First-principles data

| formula | space group | functional | result | expt. |
|---|---|---|---|---|
| GdNi₃ZnB | P6/mmm, #191 | r²SCAN | crystal density 8.82 g cm⁻³; energy relative to competing phases -56 meV/atom; cohesive energy (E_coh) 4.77 eV/atom; N(E_F) 0.35 per eV per atom | - |
| chalcopyrite AGSe | - | r²SCAN+rVV10 | crystal density 5.69 g cm⁻³; energy relative to competing phases -28 meV/atom; cohesive energy (E_coh) 3.42 eV/atom | density = 5.71 g/cm³ (single crystal), cohesive energy = 3.651 eV per atom (mass spectrometry) |
| ErFe₂Co₃ | P6/mmm, #191 | r²SCAN | crystal density 9.04 g cm⁻³; energy relative to competing phases 36 meV/atom; N(E_F) 0.47 per eV per atom | - |
| PtCuSn₂ | P3̄m1, #164 | r²SCAN | crystal density 10.55 g cm⁻³; energy relative to competing phases 7 meV/atom; cohesive energy (E_coh) 4.32 eV/atom; N(E_F) 0.34 per eV per atom | - |
| Ba₃Au₃Zn | C2/m, #12 | r²SCAN+rVV10 | crystal density 8.31 g cm⁻³; energy relative to competing phases 16 meV/atom; cohesive energy (E_coh) 3.49 eV/atom; N(E_F) 0.63 per eV per atom | - |
| CuCrTeO₆ | Pnn2, #34 | r²SCAN+U | crystal density 6.07 g cm⁻³; energy relative to competing phases 47 meV/atom; N(E_F) 0.09 per eV per atom | - |
| Ta₁₀Al₆B | P3̄1m, #162 | r²SCAN | crystal density 11.89 g cm⁻³; energy relative to competing phases 31 meV/atom; cohesive energy (E_coh) 6.66 eV/atom; N(E_F) 0.59 per eV per atom | - |
| Cu₁₁Ag₉ | Cm, #8 | r²SCAN | crystal density 9.81 g cm⁻³; energy relative to competing phases 104 meV/atom; cohesive energy (E_coh) 3.33 eV/atom; N(E_F) 0.27 per eV per atom | - |